Relaxed structures from a DFT study of one Y atom on free-standing monolayer InSe with one Se vacancy in the upper face

They can include metastable forms and reference structures, such as a clean host or a free molecule. Learned potentials proposed many of the starting structures, and made any amorphous part.

A slab (In32Se31Y, net moment 1 μB), relaxed in r2SCAN+rVV10:
64
Lattice="16.0297 0 0 -8.0149 13.8821 0 0 0 19" pbc="T T F"
Se -1.993 3.587 6.463
Se -5.907 10.367 6.467
Se 5.968 10.366 6.521
Se 3.941 13.869 6.514
Se 7.999 13.877 6.518
Se 9.989 3.474 6.648
Se 8.002 6.917 6.647
Se -3.987 6.955 6.602
Se 0.021 6.95 6.642
Se -1.986 10.428 6.643
Se 7.951 0.011 6.694
Se 5.965 3.445 6.693
Se 3.984 6.883 6.695
Se 2.009 10.416 6.66
Se 3.897 0.026 6.803
Se 1.97 3.364 6.801
In 13.986 1.233 7.676
In 8.062 11.504 7.681
In 12.048 4.63 7.843
In 10.034 8.122 7.842
In 4.046 11.594 7.839
In 10.018 1.139 7.865
In -0.036 4.631 7.925
In 7.974 4.606 7.935
In -1.988 8.107 7.9
In 2.002 8.1 7.935
In 5.995 8.108 7.868
In -4.021 11.537 7.927
In 0.001 11.568 7.935
In 5.943 1.149 8.007
In 3.964 4.574 8.006
In 1.827 1.055 8.188
In 14.331 1.362 10.436
In 8.343 11.729 10.444
In 12.024 4.658 10.628
In 10.047 8.084 10.627
In 4.036 11.589 10.639
In 10.026 1.208 10.662
In 7.961 4.598 10.722
In 0 4.654 10.724
In -1.974 8.116 10.69
In 2.031 8.115 10.718
In 6.057 8.083 10.664
In -3.982 11.558 10.726
In 0.027 11.586 10.717
In 5.918 1.143 10.793
In 3.946 4.557 10.791
In 1.367 0.791 11.033
Se 10.035 3.493 11.95
Se -3.994 6.95 11.933
Se 8.058 0.027 11.977
Se 12.165 0.027 11.978
Se 1.913 3.377 11.984
Se 13.976 3.53 11.955
Se 8.041 6.949 11.95
Se 0.025 6.976 11.994
Se 4.051 6.968 11.977
Se 10.049 10.337 11.956
Se -1.958 10.417 11.996
Se 2.077 10.455 11.973
Se 6.104 10.53 11.977
Se -4.137 13.855 11.983
Se 5.991 3.462 12.067
Y 6.796 13.187 12.537

A slab (In32Se31Y, net moment 1 μB), relaxed in r2SCAN+rVV10:
64
Lattice="16.0297 0 0 -8.0149 13.8821 0 0 0 19" pbc="T T F"
Se -5.813 10.292 6.337
Se 5.812 10.293 6.34
Se -0.001 0.064 6.494
Se 6.004 3.46 6.745
Se 10.022 3.461 6.745
Se -3.978 6.893 6.746
Se -0.001 6.919 6.699
Se 3.976 6.894 6.747
Se 8.013 6.937 6.739
Se -1.99 10.416 6.747
Se 1.989 10.417 6.75
Se 3.972 0.019 6.782
Se 8.014 0.018 6.757
Se 12.056 0.018 6.785
Se 1.985 3.42 6.798
Se 14.041 3.42 6.798
In 8.015 11.408 7.241
In 5.978 8.159 7.897
In 10.048 8.158 7.895
In -4.071 11.539 7.927
In 4.069 11.539 7.931
In 5.995 1.152 8.036
In 10.032 1.153 8.036
In -0.002 4.63 8.038
In 3.989 4.584 8.036
In 8.013 4.609 8.009
In 12.038 4.584 8.036
In -1.977 8.085 7.992
In 1.974 8.084 7.993
In -0.001 11.589 8.024
In 1.899 1.085 8.101
In 14.129 1.085 8.102
In 8.01 11.865 9.921
In 6.033 8.184 10.711
In 9.992 8.183 10.709
In -4.054 11.602 10.746
In 5.988 1.184 10.824
In 10.039 1.184 10.824
In -0.003 4.641 10.823
In 3.988 4.603 10.812
In 8.013 4.626 10.794
In 12.037 4.604 10.812
In -1.985 8.11 10.775
In 1.98 8.109 10.775
In -0.003 11.61 10.802
In 4.05 11.6 10.75
In 1.607 0.943 10.959
In 14.42 0.945 10.959
Se 3.946 0.005 12.034
Se 12.081 0.005 12.035
Se 1.983 3.42 12.047
Se 14.042 3.422 12.048
Se 4.046 6.997 11.997
Se 8.013 7.005 11.987
Se 11.979 6.999 11.996
Se -2.041 10.442 12.022
Se 2.034 10.441 12.023
Se 8.013 0.027 12.096
Se 6.014 3.498 12.104
Se 10.012 3.498 12.104
Se -0.002 6.97 12.098
Se 6.091 10.524 12.094
Se 9.928 10.529 12.083
Y 8.007 12.497 12.663

A slab (In32Se31Y, net moment 1 μB), relaxed in r2SCAN+rVV10:
64
Lattice="16.0297 0 0 -8.0149 13.8821 0 0 0 19" pbc="T T F"
Se 0.133 0.034 6.294
Se -3.883 13.86 6.309
Se 2.034 3.58 6.352
Se -5.955 10.358 6.364
Se -1.971 3.451 6.502
Se 6.054 3.482 6.485
Se 8.017 6.942 6.544
Se 12.038 6.899 6.526
Se 0.009 6.957 6.483
Se 4.042 7.004 6.526
Se -1.968 10.398 6.473
Se 6.011 10.464 6.531
Se 8.096 0.01 6.566
Se 10.049 3.439 6.575
Se 2.037 10.44 6.57
Se 4.102 13.879 6.655
In 2.155 1.221 7.599
In 8.14 11.643 7.642
In 6.01 1.148 7.73
In 0.043 4.626 7.743
In 4.017 4.639 7.712
In -4.006 11.592 7.655
In 14.255 1.131 7.791
In 8.031 4.619 7.808
In 12.081 4.59 7.814
In -1.991 8.096 7.768
In 1.995 8.098 7.785
In 10.048 8.12 7.757
In 6.04 8.166 7.786
In -0.008 11.563 7.798
In 10.092 1.141 7.866
In 4.039 11.563 7.883
In 1.797 1.229 10.392
In -4.136 11.606 10.447
In 7.914 11.906 10.425
In 14.934 1.014 10.503
In 5.873 1.157 10.517
In -0.015 4.617 10.541
In 4.006 4.629 10.494
In 9.986 8.129 10.543
In 12.071 4.537 10.597
In 8.015 4.611 10.594
In 1.923 8.044 10.567
In -2.057 8.095 10.553
In 6 8.084 10.582
In -0.135 11.556 10.577
In 9.937 1.154 10.654
In 3.782 11.457 10.674
Se 3.796 0.036 11.717
Se 9.855 10.508 11.717
Se 7.871 0.002 11.835
Se 14.09 3.318 11.787
Se 2.029 3.497 11.778
Se 5.979 3.462 11.815
Se -0.076 6.915 11.849
Se 3.981 6.927 11.808
Se 11.98 6.913 11.814
Se -2.177 10.431 11.8
Se 10.022 3.466 11.905
Se 8.007 6.95 11.855
Se 1.788 10.316 11.909
Se 5.716 10.289 12.159
Se 3.715 13.69 12.156
Y 6.191 12.885 12.706

A slab (In32Se31Y, net moment 1 μB), relaxed in r2SCAN+rVV10:
64
Lattice="16.0297 0 0 -8.0149 13.8821 0 0 0 19" pbc="T T F"
Y 6.075 12.739 6.095
Se 2.021 3.529 7.186
Se -3.939 13.839 7.203
Se 6.024 3.492 7.327
Se 10.014 3.493 7.344
Se 13.984 3.496 7.267
Se -0.004 6.94 7.324
Se 4.031 6.979 7.348
Se 0.033 13.862 7.325
Se 0.021 0.141 7.404
Se 8.014 6.996 7.37
Se 11.969 6.982 7.386
Se -2.01 10.407 7.35
Se 2.047 10.421 7.393
Se 3.99 13.876 7.43
Se 9.963 10.5 7.45
Se 6.044 10.476 7.619
In 6.005 1.141 8.549
In 0.006 4.587 8.542
In 3.976 4.629 8.574
In 8.01 4.662 8.618
In 12.038 4.651 8.628
In -2.003 8.092 8.623
In 1.989 8.072 8.632
In -0.014 11.551 8.633
In 9.895 1.245 8.683
In 2.332 1.34 8.682
In 9.998 8.163 8.703
In -3.979 11.622 8.661
In 6.011 7.957 8.766
In 14.001 1.346 8.887
In 3.9 11.576 8.877
In 8.145 11.733 8.954
In 6.006 1.143 11.339
In -0.014 4.436 11.338
In 3.949 4.532 11.372
In 12.057 4.546 11.423
In 8.007 4.676 11.405
In -2.006 8.022 11.404
In 1.964 8.001 11.417
In -0.024 11.515 11.424
In 1.971 0.775 11.462
In 9.991 1.145 11.473
In 9.97 8.221 11.495
In -4.006 11.567 11.471
In 6.008 8.176 11.558
In 14.101 0.7 11.728
In 3.973 11.539 11.68
In 8.084 12.466 11.661
Se 1.973 3.251 12.585
Se 14.044 3.269 12.642
Se 6.01 3.457 12.618
Se -0.026 6.767 12.625
Se 9.992 3.484 12.679
Se 3.978 6.864 12.671
Se 11.993 6.909 12.655
Se 8.015 6.953 12.744
Se -2.005 10.327 12.686
Se 1.919 10.29 12.736
Se 6.117 10.523 12.701
Se -6.108 10.578 12.689
Se -0.045 13.847 12.652
Se -3.856 13.86 12.755
Se 3.796 13.843 12.905

A slab (In32Se31Y, net moment 1 μB), relaxed in r2SCAN+rVV10:
64
Lattice="16.0297 0 0 -8.0149 13.8821 0 0 0 19" pbc="T T F"
Se -7.806 13.756 6.065
Se -2.03 3.782 6.168
Se 3.73 13.751 6.171
Se 1.99 3.463 6.419
Se 0.014 6.979 6.433
Se -5.994 10.399 6.447
Se -2 10.41 6.441
Se 1.98 10.382 6.433
Se 6.01 10.42 6.417
Se -3.989 13.872 6.447
Se 7.964 0.01 6.464
Se 5.979 3.473 6.472
Se 9.973 3.495 6.45
Se 4.009 6.937 6.503
Se 7.996 6.964 6.472
Se 11.987 6.981 6.462
Y 14.008 1.172 6.887
In 1.952 1.108 7.673
In 9.999 1.164 7.69
In 3.966 4.606 7.749
In 12.004 4.642 7.687
In -0.007 4.651 7.658
In 7.964 4.654 7.741
In -2.007 8.105 7.717
In 1.994 8.104 7.745
In 6.006 8.138 7.748
In -4 11.564 7.735
In -0.006 11.567 7.717
In 3.987 11.563 7.656
In 8.027 11.63 7.674
In 5.977 1.158 7.755
In 9.999 8.124 7.753
In 13.863 1.268 9.949
In -0.031 4.568 10.448
In 4.051 11.626 10.447
In 1.674 0.743 10.464
In 5.952 1.15 10.535
In 9.976 1.19 10.48
In 3.919 4.538 10.543
In 7.928 4.673 10.528
In 11.966 4.656 10.476
In -1.985 8.078 10.505
In 2.013 8.095 10.521
In 9.993 8.147 10.532
In 6.041 8.21 10.542
In -3.959 11.54 10.528
In 0.03 11.563 10.506
In 8.212 12.036 10.469
Se 12.088 0.087 11.671
Se 1.858 3.201 11.662
Se 13.975 3.39 11.675
Se 6.171 10.661 11.665
Se 5.96 3.465 11.823
Se 9.967 3.5 11.752
Se 0.015 6.872 11.76
Se 4.021 6.929 11.762
Se -4.012 6.955 11.782
Se 7.993 6.982 11.821
Se -1.946 10.38 11.799
Se 2.078 10.438 11.759
Se -6.022 10.469 11.763
Se -4.074 13.863 11.759
Se -0.01 13.88 11.781
In 14.934 0.646 12.935

A slab (In32Se31Y, net moment 1 μB), relaxed in r2SCAN+rVV10:
64
Lattice="16.0297 0 0 -8.0149 13.8821 0 0 0 19" pbc="T T F"
Y 5.971 12.71 6.055
Se 5.923 10.316 7.343
Se -1.995 3.49 7.394
Se 10 3.479 7.44
Se -3.991 6.943 7.441
Se 8.011 6.924 7.44
Se -5.979 10.399 7.377
Se 3.895 13.864 7.379
Se 7.949 0.015 7.48
Se 1.947 3.403 7.549
Se 5.96 3.443 7.481
Se 0.009 6.92 7.468
Se 3.987 6.881 7.478
Se -2.019 10.432 7.469
Se 1.998 10.412 7.457
Se -4.098 13.87 7.548
Se 7.895 13.8 7.563
In 7.977 4.608 8.724
In 12.045 4.626 8.7
In -1.989 8.107 8.73
In 1.993 8.082 8.742
In 10.034 8.115 8.694
In -0.022 11.57 8.744
In 5.935 1.145 8.798
In 9.874 1.23 8.782
In -0.047 4.619 8.804
In 3.959 4.574 8.798
In 6.001 7.945 8.778
In -4.044 11.532 8.799
In 3.964 11.536 8.783
In 1.99 1.151 8.95
In 13.88 1.289 8.937
In 8.052 11.337 8.919
In 7.968 4.601 11.512
In 12.044 4.639 11.488
In -1.96 8.127 11.517
In 2.057 8.146 11.523
In 10.039 8.114 11.482
In 0.063 11.597 11.525
In 5.898 1.135 11.591
In 10.111 1.168 11.576
In 3.931 4.552 11.591
In -0.001 4.658 11.612
In 6.066 8.181 11.573
In -3.992 11.555 11.608
In 4.177 11.665 11.568
In 1.347 0.783 11.665
In 8.379 11.874 11.747
In 14.478 1.322 11.772
Se -3.985 6.957 12.733
Se 3.835 0.008 12.783
Se 8.034 0.029 12.775
Se 12.222 0.104 12.76
Se 1.929 3.333 12.786
Se 5.99 3.462 12.837
Se 10.019 3.505 12.767
Se 8.044 6.929 12.76
Se 0.061 7.019 12.809
Se 4.042 6.954 12.773
Se -1.914 10.433 12.807
Se 2.132 10.49 12.754
Se 6.202 10.536 12.761
Se -2.05 3.666 12.945
Se -5.873 10.275 12.94

A slab (In32Se31Y, net moment 1 μB), relaxed in r2SCAN+rVV10:
64
Lattice="16.0297 0 0 -8.0149 13.8821 0 0 0 19" pbc="T T F"
Se 5.903 10.369 6.205
Se 0.003 6.998 6.278
Se -5.964 10.459 6.327
Se 13.98 3.411 6.423
Se 6.038 3.451 6.385
Se 10.01 3.459 6.395
Se 3.984 6.901 6.351
Se 8.019 6.949 6.404
Se -3.992 6.972 6.385
Se 1.997 10.419 6.434
Se -1.974 10.46 6.372
Se 8.066 0.016 6.483
Se 12.133 0.025 6.508
Se 0.129 0.067 6.593
Se 3.9 0.134 6.806
Se 1.979 3.337 6.771
In 7.922 11.479 7.519
In -0.1 4.718 7.598
In -1.967 8.129 7.629
In 1.998 8.069 7.64
In 5.969 8.126 7.596
In 10.027 8.167 7.6
In 10.102 1.173 7.731
In 4.075 4.636 7.707
In 8.019 4.623 7.673
In 12.002 4.645 7.652
In -3.98 11.558 7.677
In 0.008 11.574 7.722
In 4.041 11.55 7.672
In 6.089 1.207 7.767
In 14.127 1.167 7.884
In 1.879 1.118 8.347
In 7.588 11.795 10.249
In -0.285 4.711 10.367
In 11.965 4.68 10.426
In 2 8.014 10.434
In -1.952 8.078 10.429
In 5.967 8.088 10.394
In 9.986 8.202 10.388
In -3.769 11.465 10.445
In 6.281 1.231 10.534
In 10.228 1.179 10.518
In 4.151 4.544 10.486
In 8.058 4.653 10.467
In 4.001 11.549 10.472
In 0.058 11.559 10.512
In 14.477 0.947 10.726
In 1.868 2.87 10.899
Y -6.257 13.531 11.523
Se -6.118 10.688 11.6
Se 13.882 3.488 11.72
Se 4.004 6.867 11.726
Se -4.047 7.048 11.672
Se 8.025 7.018 11.679
Se 2.035 10.329 11.733
Se 5.983 10.352 11.741
Se 10.031 3.504 11.774
Se 0.005 6.907 11.772
Se -1.897 10.319 11.825
Se -3.592 13.749 11.826
Se 4.184 13.838 11.787
Se 0.22 13.866 11.793
Se 6.131 3.501 11.875
Se 0.497 1.564 12.795

A slab (In32Se31Y, net moment 1 μB), relaxed in r2SCAN+rVV10:
64
Lattice="16.0297 0 0 -8.0149 13.8821 0 0 0 19" pbc="T T F"
Se 7.766 13.74 6.663
Se 5.9 10.33 6.774
Se 3.881 13.828 6.772
Se 9.98 3.447 6.907
Se 13.982 3.446 6.855
Se -0.04 6.913 6.889
Se 7.974 6.923 6.907
Se 11.983 6.921 6.922
Se 3.948 6.952 6.852
Se -2.05 10.394 6.889
Se 1.919 10.363 6.894
Se 9.974 10.39 6.857
Se -0.018 13.826 6.85
Se 5.977 3.452 6.984
Se 3.856 0.04 7.171
Se 1.957 3.32 7.166
In 9.993 1.113 8.149
In 13.877 1.088 8.122
In 3.958 11.541 8.091
In 7.879 11.478 8.123
In 6.082 1.089 8.189
In -0.092 4.609 8.183
In 8.012 4.628 8.199
In 12.009 4.59 8.169
In 3.978 4.719 8.19
In -2.034 8.082 8.174
In 1.946 8.066 8.181
In 5.958 8.098 8.151
In 9.978 8.109 8.17
In -4.07 11.501 8.184
In -0.057 11.536 8.181
In 1.392 0.81 8.399
In 3.585 2.063 9.69
In 14.341 0.985 10.933
In 10.113 1.133 10.943
In 6.035 8.193 10.945
In 4.028 11.581 10.88
In 8.021 11.929 10.935
In 6.234 1.117 11.047
In 8.036 4.643 10.98
In 12.029 4.587 10.957
In -0.123 4.677 10.958
In 4.079 4.838 11.046
In -2.011 8.095 10.967
In 1.985 8.1 10.975
In 9.985 8.128 10.958
In -4.026 11.439 10.959
In -0.009 11.553 10.974
Y 1.477 0.853 11.677
Se 12.154 0.003 12.146
Se 6.076 10.526 12.148
Se 10.02 3.441 12.236
Se 14.01 3.391 12.226
Se 1.963 3.532 12.152
Se 12 6.93 12.208
Se 7.988 6.96 12.237
Se 2.032 10.429 12.199
Se 9.941 10.441 12.228
Se -3.973 13.82 12.152
Se 6.019 3.477 12.262
Se -0.017 6.962 12.275
Se 4.03 7.098 12.337
Se -1.994 10.389 12.276
Se 0.148 13.825 12.337

A slab (In32Se31Y, net moment 1 μB), relaxed in r2SCAN+rVV10:
64
Lattice="16.0297 0 0 -8.0149 13.8821 0 0 0 19" pbc="T T F"
Se 1.94 3.651 6.61
Se -3.88 13.741 6.613
Se 0.073 13.839 6.748
Se 13.965 3.403 6.786
Se 5.987 3.458 6.837
Se 12.011 6.937 6.795
Se -0.013 6.965 6.81
Se 4.004 7.023 6.752
Se -1.99 10.39 6.809
Se 9.929 10.397 6.787
Se 12.094 0.01 6.924
Se 9.992 3.437 6.865
Se 7.971 6.937 6.865
Se 2.067 10.448 6.898
Se 6.056 10.47 6.927
In 2.143 1.239 7.565
In 6.075 1.086 8.002
In -0.123 4.624 8.031
In 3.972 4.713 8.003
In -4.071 11.466 8.03
In 10.03 1.102 8.123
In 8.002 4.622 8.115
In 12.019 4.634 8.08
In -2.023 8.088 8.1
In 1.999 8.107 8.092
In 5.968 8.136 8.124
In 10.021 8.095 8.081
In 0.006 11.561 8.091
In 4.074 11.608 8.22
Se 7.999 13.877 8.19
In 13.568 1.475 8.665
In 8.061 11.019 8.666
In 3.496 2.018 9.867
Y 0.971 0.56 10.814
In -0.19 4.611 10.831
In -4.116 11.415 10.83
In 6.131 1.103 10.869
In 10.031 1.122 10.925
In 8.005 4.622 10.891
In 11.998 4.611 10.878
In 4.017 4.756 10.87
In -2.047 8.074 10.889
In 1.981 8.097 10.875
In 5.984 8.125 10.926
In 9.988 8.09 10.878
In -0.013 11.551 10.874
In 4.045 11.592 11.018
In 14.106 1.161 11.538
In 8.05 11.641 11.54
Se 3.699 0.004 11.82
Se 1.848 3.202 11.822
Se 5.974 3.449 12.138
Se -0.009 6.914 12.121
Se 11.986 6.924 12.143
Se -2.033 10.419 12.121
Se 9.987 3.454 12.159
Se 3.946 6.942 12.241
Se 7.983 6.923 12.16
Se 1.969 10.393 12.166
Se -0.026 13.83 12.24
Se -2.105 3.713 12.39
Se -5.854 10.21 12.388
Se 5.908 10.302 12.389
Se 3.864 13.851 12.389

A slab (In32Se31Y, net moment 1 μB), relaxed in r2SCAN+rVV10:
64
Lattice="16.0297 0 0 -8.0149 13.8821 0 0 0 19" pbc="T T F"
Se -1.725 10.251 6.641
Se 5.833 10.335 6.65
Se 1.978 3.658 6.656
Se 6.007 3.461 6.787
Se -3.942 6.888 6.828
Se 4.013 6.934 6.815
Se 8.019 6.947 6.785
Se 0.077 13.852 6.829
Se 10.045 3.454 6.897
Se 0.04 6.886 6.855
Se 2.071 10.402 6.853
Se 12.121 0.007 6.973
Se 14.069 3.379 6.976
Se -5.895 10.508 7.133
Se -4.037 13.738 7.139
Se -7.849 13.783 7.274
In 6.088 1.154 8.072
In 4.002 4.628 8.072
In 8.002 4.634 8.089
In -1.941 8.035 8.109
In 10.059 8.032 8.068
In 2.027 8.084 8.12
In 6.005 8.098 8.07
In -3.536 11.298 8.078
In 0.087 11.545 8.11
In 10.067 1.137 8.178
In 0.017 4.616 8.194
In 12.062 4.594 8.177
In 4.027 11.558 8.19
In 2.105 1.678 8.311
In 7.615 11.207 8.307
In 14.104 1.108 8.412
Y -6.008 12.717 9.339
In 6.001 1.19 10.825
In 9.984 8.089 10.821
In 3.954 4.579 10.875
In 7.974 4.65 10.885
In -1.979 8.067 10.916
In 2.02 8.09 10.902
In 6.025 8.166 10.872
In -3.649 11.361 10.938
In 0.042 11.563 10.916
In 10.002 1.155 10.968
In -0.021 4.634 11.014
In 12.013 4.647 10.967
In 3.995 11.584 11.009
In 14.215 1.057 11.238
In 1.187 1.353 11.185
In 7.437 12.171 11.18
Se -6.087 10.637 11.593
Se -4.245 13.834 11.593
Se 4.037 6.923 12.106
Se 5.975 3.459 12.158
Se 9.965 3.501 12.188
Se -4.041 7.026 12.181
Se 0.016 6.97 12.213
Se 8.006 6.977 12.155
Se 1.99 10.386 12.212
Se -0.086 13.869 12.182
Se -2.05 3.556 12.318
Se 3.921 13.88 12.315
Se 2.014 3.614 12.359
Se -1.828 10.311 12.352
Se 5.891 10.327 12.358

A slab (In32Se31Y, net moment 1 μB), relaxed in r2SCAN+rVV10:
64
Lattice="16.0297 0 0 -8.0149 13.8821 0 0 0 19" pbc="T T F"
Se -2.045 3.592 6.673
Se 2.04 3.592 6.672
Se -5.801 10.321 6.725
Se 5.796 10.321 6.725
Se -3.946 13.83 6.742
Se 3.943 13.831 6.746
Se 4.029 6.966 6.832
Se 11.997 6.965 6.832
Se -0.001 13.827 6.789
Se 6.004 3.455 6.863
Se 10.022 3.454 6.863
Se -0.001 6.928 6.874
Se 8.013 6.976 6.915
Se -2 10.405 6.912
Se 1.996 10.405 6.914
Se -0.002 0.313 7.737
Y 8.013 11.486 7.725
In 6.043 1.103 8.084
In 9.983 1.104 8.087
In -0.002 4.555 8.055
In 8.013 4.615 8.119
In 3.992 4.672 8.093
In 12.034 4.671 8.095
In -2.016 8.068 8.136
In 2.012 8.068 8.138
In 2.473 1.486 8.207
In 13.552 1.489 8.212
In 5.988 8.103 8.19
In 10.038 8.102 8.189
In -3.987 11.61 8.173
In -0.002 11.562 8.162
In 3.983 11.61 8.175
In 8.015 13.616 10.493
In 8.012 10.794 10.717
In 6.052 1.083 10.88
In 9.974 1.084 10.883
In -0.001 4.467 10.866
In 3.972 4.571 10.888
In 8.013 4.586 10.892
In 12.055 4.57 10.889
In -2.004 8.015 10.915
In 2.001 8.014 10.917
In -0.002 11.531 10.941
In 2.299 1.129 10.985
In 13.73 1.126 10.99
In 5.935 8.02 10.982
In 10.091 8.02 10.982
In -4.04 11.53 10.982
In 4.036 11.529 10.984
Se 6.001 3.415 12.128
Se 10.025 3.415 12.131
Se -0.002 6.808 12.131
Se 2.012 3.429 12.239
Se 14.015 3.429 12.241
Se 3.962 6.843 12.244
Se 12.065 6.843 12.244
Se 8.014 6.892 12.177
Se -2.002 10.331 12.18
Se 1.997 10.331 12.182
Se -0.002 13.836 12.22
Se 5.967 10.309 12.322
Se 10.058 10.31 12.321
Se -3.835 13.801 12.326
Se 3.832 13.8 12.328

A slab (In32Se31Y, net moment 1 μB), relaxed in r2SCAN+rVV10:
64
Lattice="16.0297 0 0 -8.0149 13.8821 0 0 0 19" pbc="T T F"
Se -0.004 0.045 5.922
Se 11.973 0.017 5.989
Se 3.927 0.075 6.047
Se -1.998 3.535 6.006
Se 2.006 3.496 6.036
Se -4.003 6.967 6.044
Se 0.009 6.997 6.048
Se -1.991 10.444 6.007
Se 2.003 10.45 6.043
Se 7.979 0.04 6.079
Se 5.998 3.504 6.095
Se 10.008 3.508 6.069
Se 4.026 6.995 6.093
Se 8.002 6.958 6.061
Se 6.048 10.479 6.095
Se 9.974 10.453 6.097
In 14.029 1.17 7.224
In -4.001 11.629 7.233
In 5.935 1.164 7.313
In 10.02 1.179 7.317
In 12.042 4.645 7.316
In 0.019 4.661 7.284
In 3.964 4.659 7.325
In -2.005 8.144 7.306
In 10.017 8.121 7.296
In 2.005 8.15 7.334
In 6.034 8.169 7.348
In -0.005 11.593 7.318
In 4.008 11.615 7.311
In 8.008 4.655 7.353
In 8.017 11.73 7.402
In 1.89 1.193 7.471
In 14.247 1.052 10.048
In -3.97 11.55 10.008
In 5.998 1.202 10.109
In 10.057 1.179 10.103
In 8.011 4.634 10.141
In 12.064 4.592 10.105
In -0.018 4.704 10.078
In 4.025 4.688 10.116
In 10.028 7.953 10.073
In -2 8.139 10.095
In 2.024 8.157 10.119
In 6.077 8.207 10.13
In 0.01 11.594 10.108
In 4.028 11.619 10.098
In 8 12.101 10.236
Y 1.506 1.099 10.562
Se 10.009 10.371 11.21
Se 12.119 0.065 11.331
Se -4.112 13.861 11.347
Se 8.01 0.034 11.377
Se -1.946 3.423 11.353
Se 5.992 3.486 11.421
Se 10.036 3.485 11.395
Se -3.965 6.921 11.388
Se 8.018 6.947 11.431
Se 0 7.003 11.38
Se 4.052 7.023 11.382
Se -2.01 10.448 11.387
Se 2.025 10.471 11.398
Se 6.104 10.56 11.354
Se 1.986 3.632 11.46
In -6.401 12.483 13.078

A slab (In32Se31Y, net moment 1 μB), relaxed in r2SCAN+rVV10:
64
Lattice="16.0297 0 0 -8.0149 13.8821 0 0 0 19" pbc="T T F"
Se -7.766 13.781 6.076
Se -2.021 3.723 6.198
Se 3.73 13.732 6.186
Se 4.04 0.008 6.367
Se 7.965 0.005 6.411
Se 2.022 3.485 6.355
Se 6.018 3.491 6.399
Se 10.003 3.484 6.417
Se -0.003 6.974 6.369
Se 4 6.967 6.41
Se 8.005 6.973 6.415
Se 11.975 6.963 6.444
Se -2.025 10.408 6.378
Se 1.955 10.379 6.398
Se 5.987 10.443 6.398
Se 10.021 10.404 6.384
Y 14.026 1.109 6.893
In 2.021 1.152 7.65
In 0.025 4.657 7.609
In 5.984 1.177 7.682
In 9.973 1.155 7.667
In 4.006 4.644 7.66
In 12.013 4.641 7.678
In 7.997 4.664 7.687
In -2.011 8.108 7.666
In 1.98 8.091 7.69
In 6 8.134 7.684
In 9.989 8.144 7.717
In 3.952 11.534 7.674
In -4.016 11.583 7.661
In -0.037 11.561 7.671
In 8.034 11.619 7.651
In 13.912 0.859 10.02
In -0.01 4.553 10.391
In 4.012 4.634 10.447
In -4.053 11.589 10.449
In 7.858 12.169 10.419
In 1.804 0.939 10.479
In 9.986 1.138 10.459
In 5.974 1.189 10.46
In 12.041 4.565 10.473
In 8.009 4.682 10.476
In -2.027 8.081 10.45
In 1.957 8.057 10.473
In 6.008 8.181 10.473
In 9.945 8.224 10.502
In 3.918 11.549 10.472
In -0.067 11.551 10.461
Se 14.1 3.159 11.565
Se 1.989 3.391 11.635
Se 9.839 10.631 11.642
Se 3.991 0.014 11.723
Se 6.013 3.501 11.745
Se 10.009 3.463 11.725
Se -0.052 6.848 11.712
Se 11.981 6.93 11.699
Se 4 6.96 11.73
Se -2.068 10.387 11.736
Se 1.926 10.375 11.744
Se 6.027 10.543 11.663
Se -0.041 13.875 11.726
Se 3.986 13.878 11.705
Se 7.986 6.991 11.769
In -0.317 0.738 12.924

A slab (In32Se31Y, net moment 1 μB), relaxed in r2SCAN+rVV10:
64
Lattice="16.0297 0 0 -8.0149 13.8821 0 0 0 19" pbc="T T F"
Se -5.961 10.375 6.35
Se -8 13.872 6.428
Se -3.951 13.857 6.35
Se 2.022 3.505 6.459
Se 6.051 3.473 6.521
Se -3.984 6.911 6.519
Se -0.008 6.922 6.501
Se 4.037 6.924 6.471
Se 8.033 6.904 6.521
Se -1.981 10.398 6.486
Se 2.016 10.428 6.501
Se 5.989 10.377 6.458
Se 0.038 13.876 6.519
Se 10.095 3.425 6.584
Se 12.172 0.033 6.694
Se 14.072 3.323 6.695
In 2.054 1.123 7.676
In 5.983 1.123 7.727
In 2.026 8.085 7.718
In 10.034 8.138 7.727
In 8.069 11.54 7.676
In -4.025 11.578 7.682
In 10.074 1.088 7.804
In 0.034 4.609 7.787
In 4.01 4.621 7.765
In 8.073 4.593 7.772
In 12.109 4.613 7.804
In -1.99 8.101 7.781
In 6.018 8.098 7.764
In 4.041 11.547 7.788
In 0.004 11.554 7.781
In 14.256 1.023 8.183
In 1.69 1.139 10.469
In 5.808 1.154 10.506
In 2.006 8.096 10.492
In 9.919 8.275 10.506
In -4.12 11.633 10.479
In 7.873 11.849 10.469
In 9.827 0.988 10.569
In 4.004 4.631 10.555
In 8.005 4.633 10.567
In 0.109 4.726 10.573
In 12.071 4.878 10.569
In 6.006 8.098 10.555
In -2.024 8.162 10.569
In 3.977 11.425 10.574
In -0.065 11.553 10.569
In 14.863 0.673 11.012
Se 3.777 0.048 11.764
Se 2.022 3.461 11.841
Se 6.026 3.456 11.83
Se 3.993 6.949 11.821
Se 8.035 6.935 11.829
Se 0.023 7.051 11.828
Se -4.129 7.154 11.842
Se 1.92 10.337 11.828
Se 6.029 10.399 11.842
Se -2.121 10.479 11.809
Se 9.862 10.586 11.764
Se -0.245 13.881 11.843
Se 10.22 3.354 11.871
Se -1.954 4.149 12.143
Se 3.446 13.5 12.144
Y 12.65 1.952 12.65
